According to r2SCAN meta-GGA, Ba2 O6 Ta1 Tl1 (No. 87) has an average electron effective mass of 0.36 m_0.
At the r2SCAN meta-GGA level, Au3 Sc2 Zn1 (No. 164) shows an average Bader volume per Sc atom of 10.5 Å3, an average Bader volume per Au atom of 24.6 Å3 and an average Bader volume per Zn atom of 14.1 Å3.
According to r2SCAN+U, Ca2 Mo1 O6 Sc1 (No. 14) has a depth of the other spin channel's band edge below the valence band maximum of 1.98 eV and an energy of the other spin channel's band edge above the conduction band minimum of 0.53 eV.
At the r2SCAN meta-GGA level, Sb1 Ti5 (No. 189) shows an imaginary part of the interband dielectric function at 0.5 eV of 49, an imaginary part of the interband dielectric function at 0.75 eV of 41, an imaginary part of the interband dielectric function at 1 eV of 48, an imaginary part of the interband dielectric function at 1.25 eV of 33, an imaginary part of the interband dielectric function at 1.5 eV of 27 and an imaginary part of the interband dielectric function at 2 eV of 26.
According to r2SCAN meta-GGA, Fe4Pt5Al (P4/mmm) has a bulk modulus B of 214 GPa.
According to r2SCAN meta-GGA, Eu1 F7 K3 (No. 8) has a volume magnetization μ_0M of 0.28 T.
At the r2SCAN meta-GGA level, Be1 Ga2 S4 (No. 121) shows a mean Bader effective charge Q_B of Be of 1.67 e, a mean Bader effective charge Q_B of Ga of 1.33 e and a mean Bader effective charge Q_B of S of -1.08 e.
At the HSE06 hybrid DFT level, BaCuSi2P3 (P21/m) shows a calculated minimum vertical gap between the valence and conduction bands of 1.81 eV and a calculated E_g (with SOC) of 1.12 eV.
According to r2SCAN meta-GGA, Bi1 Zr8 (No. 139) has a worst-axis ρ_0λ of 19.3 ×10⁻¹⁶ Ω m².
At the r2SCAN meta-GGA level, B1 O5 Sb1 Zn1 (No. 15) shows an average electron effective mass of 0.41 m_0.
According to r2SCAN meta-GGA, Mo3 Nb3 Ta2 (No. 71) has a shortest Ta–Mo bond length of 2.72 Å and a shortest Nb–Mo bond length of 2.74 Å.
At the r2SCAN meta-GGA level, In1 P1 Pd5 (No. 123) shows a bulk modulus B of 171 GPa.